Simulation summary

Crystal; Symmetry; measured; Theory; Remark; Result
GaNbO₄; #18; -; r2SCAN; -; "shear modulus of elasticity 57 GPa; modulus of elasticity 155 GPa"
V3S4; C2/m; -; r2SCAN+rVV10; -; formation enthalpy -1.32 eV per atom
Mg₃Ni₄O₈; #12; -; r2SCAN+U; -; mean atomic volume 9.6 Å3/atom
Sr₂FeO₄; #139; -; r2SCAN; the magnetic order is undecided; magnetic moment 0.54 Bohr magnetons per atom
KCuSe; #187; -; r2SCAN; -; formation enthalpy -0.81 eV per atom
La₃Al₄B₁₂; #139; -; PBE; -; bulk elastic modulus 127 GPa
GaMoI₂Br₄; #51; -; r2SCAN+U+rVV10; -; "D_calc 4.77 g/cm^3; decomposition energy (negative if stable) 83 meV atom⁻¹"
CsLiPt; #194; -; r2SCAN; -; "D_calc 6.45 g/cm^3; decomposition energy (negative if stable) 289 meV atom⁻¹; cohesion energy 2.79 eV per atom"
Rb₃InHfO₅; #12; -; r2SCAN; -; formation enthalpy -2.20 eV per atom
Mg₂MnN₂; #139; -; r2SCAN+rVV10; -; "largest atomic magnetic moment 3.52 Bohr magnetons; net magnetization 0.00 T; energy of the lowest non-ferromagnetic order relative to the ferromagnetic state -148 meV per magnetic atom"
Ce2ReIr3; P63/mmc; -; PBE; -; bulk elastic modulus 196 GPa
SrCo2Al9; P6/mmm; density = 3.49 g/cm³ (single crystal, measured density); r2SCAN; -; "D_calc 3.58 g/cm^3; decomposition energy (negative if stable) -53 meV atom⁻¹; cohesion energy 4.03 eV per atom; electronic density of states at the Fermi level N(EF) 0.13 per eV per atom"